Computed values

zinc orthosilicate (Zn2SiO4) in Cmmm, no. 65; optB88-vdW; enthalpy of formation -2.0 eV atom⁻¹ [measured: Zn2SiO4 (R-3): formation enthalpy -1636.7 kJ/mol, or -2.4233 eV/atom (298 K)]
AlGaBP3 in P3m1, no. 156; rSCAN; enthalpy of formation -0.3 eV atom⁻¹
CdNiYSi2 in I-4m2, no. 119; r²SCAN; enthalpy of formation -0.5 eV atom⁻¹
titanium(IV) selenide (TiSe2) in Fd-3m, no. 227; r²SCAN; enthalpy of formation -1.3 eV atom⁻¹
InTlAg2I4 in P2/m, no. 10; GAM (remark: doubtful: it includes the strain energy of another functional's geometry); enthalpy of formation -0.5 eV atom⁻¹
ZnAgMgSr in R3m, no. 160; BEEF-vdW; enthalpy of formation -0.2 eV atom⁻¹
Pb7Ge4Si in P3m1, no. 156; r²SCAN; enthalpy of formation 0.3 eV atom⁻¹
IrTlCs2Cl6 in Fm-3m, no. 225; vdW-DF3-opt2; enthalpy of formation -1.4 eV atom⁻¹
CdPtAgAu5 in Immm; r²SCAN; enthalpy of formation -0.1 eV atom⁻¹
SnRaNa2Se4 in I-42m, no. 121; r2SCAN+D3(BJ); enthalpy of formation -1.3 eV atom⁻¹
Ga2Sc6C in Fm-3m, no. 225; HSE06 (remark: doubtful: it includes the strain energy of another functional's geometry); enthalpy of formation -0.6 eV atom⁻¹
W2OF8 in C2/m, no. 12; rVV10; enthalpy of formation -2.6 eV atom⁻¹